Computed values

Crystal; Space group; Method; Refractive index at 589 nm (at 30° from a); Refractive index at 589 nm (nearly perpendicular to the ab plane); Refractive index at 589 nm (at 53° from b)
Ti4Fe6O15; No. 2; r2SCAN+U shifted to the HSE06 gap; 2.30; 2.41; 2.52